Calculated properties

Calculations on HfTa2C3 (Immm) with WC yield a density of states within about 0.2 eV of the Fermi level of 0.275 states/eV per atom.
With rev-vdW-DF2, we obtain for intermetallic Fe₅Co (Cmmm, #65) (remark: doubtful: it includes the strain energy of another functional's geometry) a formation energy of 0.00 eV per atom.
With v2-sregTM, we obtain for WGe2 (I4/mmm) (+0.5% uniaxial strain along [110]) a density of states within about 0.2 eV of the Fermi level of 0.238 states/eV per atom and a mean Fermi velocity of 4.417 10⁵ m/s.
Calculations on calcium zinc telluride (Ca₂ZnTe₃) (P6₃22, #182) with r2SCAN+SOC yield a volume of 30.0 Å³ per atom.
Calculations on tantalum telluride (Ta₃Te) (Pm3̄n, #223) with DFT-LDA (remark: without LO-TO splitting) yield a highest zone-center phonon frequency of 231 cm⁻¹.
Calculations on L12 niobium trialuminide with r2SCAN meta-GGA yield a volume of 15.7 Å³ per atom.
Calculations on Ba3Ti2S6 (I4/mmm) with PET-OMat-S (machine-learned potential) yield a lowest optical phonon at the zone centre (negative if imaginary) of 46.28 cm⁻¹.
With PET-OMat-S (machine-learned potential), we obtain for intermetallic MnCo₃Ga₄ (P4/mmm, #123) (under uniaxial strain of +3% in the [001] direction, other dimensions fixed) (remark: doubtful: it relaxed to a cell whose proportions differ from the given one's by over 8%) a lowest optical phonon at the zone centre (negative if imaginary) of 72.78 cm⁻¹.